DFT results

formula; system; functional; remark; ¹¹⁵In quadrupolar coupling constant C_Q [MHz]
low-density amorphous InGaZnO4 (5.24 g/cm³); "In atom (bonded to 4 O; 2.48 Å from the defect) at interstitial H (charge +1; as a hydroxyl; nearest metals Zn at 2.4 Å, In at 2.5 Å, In at 2.7 Å, In at 2.7 Å and Zn at 3.6 Å)"; LAK on r2SCAN geometries; "such values missed their lab check, which had only other elements; a learned potential made the glass"; 284